[HSE06] PtRhMo₂ (Pmmm): electronic DOS in a window of about ±0.2 eV centered on the Fermi energy = 0.531 states/eV per atom, Fermi-surface average of vF = 5.574 10⁵ m/s
[HSE06] CaF2-type nickel disilicide, +3% uniaxial deformation along [110], cell otherwise fixed: electronic DOS in a window of about ±0.2 eV centered on the Fermi energy = 0.240 states/eV per atom, Fermi-surface average of vF = 7.564 10⁵ m/s, strain energy per atom = 6.971 meV/atom, uniaxial stress (tension positive) = 6.293 GPa
[PBEsol] antiperovskite InCo₃N, using the Co₃PdN cell parameters: electronic DOS in a window of about ±0.2 eV centered on the Fermi energy = 0.665 states/eV per atom, electron spin polarization in an energy window around EF = -26.78 %, maximum site-projected spin moment = 0.791 Bohr magnetons
[r2SCAN] SrAg5 (F-43m): electronic DOS in a window of about ±0.2 eV centered on the Fermi energy = 0.463 states/eV per atom
[rVV10] ZrSnTe4 (P3m1): electronic DOS in a window of about ±0.2 eV centered on the Fermi energy = 0.433 states/eV per atom, Voigt–Reuss–Hill shear modulus = 8.38 GPa, isotropic Young's modulus in the Voigt–Reuss–Hill (VRH) scheme = 22.83 GPa, second-order elastic constant C11 = 57.33 GPa, second-order elastic constant C12 = 28.04 GPa, second-order elastic constant C13 = 16.25 GPa
[LDA+SOC] AlHfS (P4/nmm), using the HfGaS cell parameters: electronic DOS in a window of about ±0.2 eV centered on the Fermi energy = 0.356 states/eV per atom
[PBEsol] YInSc2Te2 (P4mm): electronic DOS in a window of about ±0.2 eV centered on the Fermi energy = 1.007 states/eV per atom
[r2SCAN+rVV10] SnCdS2 (P4/mmm): electronic DOS in a window of about ±0.2 eV centered on the Fermi energy = 0.160 states/eV per atom, Fermi-surface average of vF = 7.067 10⁵ m/s